First-principles data

| Compound | Symmetry | System | Functional | DOS within ~0.4 eV of EF [states/eV per atom] |
|---|---|---|---|---|
| monoclinic Y4AsP2 | P21/m | neutral As on the P site (As(P)), 28-atom cell | r2SCAN+SOC | 0.543 |
| tetragonal titanium rhodium zinc germanide TiRh4Zn2Ge | P4/mmm | neutral Ti on the Rh site (Ti(Rh)), 32-atom cell | r2SCAN+D3(BJ) | 0.422 |
| orthorhombic barium copper germanide Ba2CuGe3 | Fmmm | neutral Ge-site vacancy (V(Ge)) (site 1 of 2), 24-atom cell | LDA | 0.458 |
| AuAl | Pnma | Zn substituting for Al, 12.5% Zn | HISS | 0.189 |